Computed values

* a-In–Ga–Zn–O with cation ratio In:Ga:Zn = 10:1:1, In atom (bonded to 6 O; 2.88 Å from the defect) at interstitial H (charge -1; as H on metal; nearest metals In at 1.9 Å, In at 2.3 Å, In at 2.9 Å, Ga at 3.1 Å and Ga at 3.4 Å): LAK on r2SCAN geometries (remark: such values missed their lab check, which had only other elements; a learned potential made the glass; usually not the lowest form at this charge) nuclear quadrupole interaction constant C_Q(¹¹⁵In) 207 MHz
* a-In–Ga–Zn–O with cation ratio In:Ga:Zn = 4:2:3, In atom (bonded to 5 O; 3.73 Å from the defect) at an O vacancy holding one H (charge +1; as H on metal; the missing O was bonded to 1 In, 1 Ga and 2 Zn; nearest metals Zn at 1.8 Å, Zn at 2.1 Å, In at 2.5 Å, Ga at 2.9 Å and Zn at 3.4 Å): HSE06 on r2SCAN geometries (remark: such values missed their lab check, which had only other elements; a learned potential made the glass) nuclear quadrupole interaction constant C_Q(¹¹⁵In) 217 MHz
* amorphous In-Ga-Zn oxide (In:Ga:Zn = 2:1:1), In atom (bonded to 5 O; to 6 O without the defect; 2.28 Å from the defect) at an O vacancy (charge +2; the missing O was bonded to 1 In, 1 Ga and 1 Zn; nearest metals Ga at 2.1 Å, Zn at 2.1 Å, In at 2.3 Å, In at 3.7 Å and In at 3.8 Å): LAK on r2SCAN geometries (remark: such values missed their lab check, which had only other elements; a learned potential made the glass) nuclear quadrupole interaction constant C_Q(¹¹⁵In) 328 MHz
* amorphous In-Ga-Zn oxide (In:Ga:Zn = 3:2:1), In atom (bonded to 5 O at 2.09 to 2.26 Å), defect-free, quenched sample 2: HSE06 on r2SCAN geometries (remark: such values missed their lab check, which had only other elements; a learned potential made the glass) nuclear quadrupole interaction constant C_Q(¹¹⁵In) -187 MHz
* underdense amorphous InGaZnO$_{4}$ of density 4.75 g/cm³, In atom (bonded to 5 O; 2.77 Å from the defect) at interstitial H (charge -1; as a hydroxyl; nearest metals Zn at 2.6 Å, In at 2.8 Å, In at 2.8 Å, Zn at 2.9 Å and Zn at 3.1 Å): r²SCAN (remark: such values missed their lab check, which had only other elements; a learned potential made the glass; it may ionize in a larger cell; metals trap two of the electrons, and in HSE06 such forms are almost never as stable as charge +1) nuclear quadrupole interaction constant C_Q(¹¹⁵In) 192 MHz, electric field gradient asymmetry parameter 0.47
* a-In–Ga–Zn–O with cation ratio In:Ga:Zn = 5:1:3, In atom (neighbours O at 2.10, 2.10, 2.13, 2.22 and 2.23 Å; H at 2.02 Å; nearest metal Zn at 3.26 Å; 2.02 Å from the defect) at interstitial H (charge -1; as H on metal; nearest metals In at 2.0 Å, In at 2.0 Å, Zn at 2.4 Å, Zn at 2.8 Å and In at 3.6 Å): LAK on r2SCAN geometries (remark: such values missed their lab check, which had only other elements; a learned potential made the glass; usually not the lowest form at this charge) nuclear quadrupole interaction constant C_Q(¹¹⁵In) 116 MHz, electric field gradient asymmetry parameter 0.75
* amorphous In-Zn oxide (In:Zn = 1:1), In atom (bonded to 6 O; 3.31 Å from the defect) at interstitial H (charge +1; as a hydroxyl; nearest metals In at 2.5 Å, In at 2.6 Å, In at 2.9 Å, In at 3.2 Å and Zn at 3.2 Å): LAK on r2SCAN geometries (remark: such values missed their lab check, which had only other elements; a learned potential made the glass; includes a lasting rearrangement of the glass; the sign means little, as η is near 1) nuclear quadrupole interaction constant C_Q(¹¹⁵In) -86 MHz
* a-InGaO (In:Ga = 2:1), In atom (bonded to 6 O; 3.99 Å from the defect) at an O vacancy (charge 0; the missing O was bonded to 1 In and 2 Ga; nearest metals Ga at 2.0 Å, In at 2.1 Å, Ga at 2.3 Å, In at 2.4 Å and In at 3.2 Å): r²SCAN (remark: such values missed their lab check, which had only other elements; a learned potential made the glass) nuclear quadrupole interaction constant C_Q(¹¹⁵In) -130 MHz, electric field gradient asymmetry parameter 0.87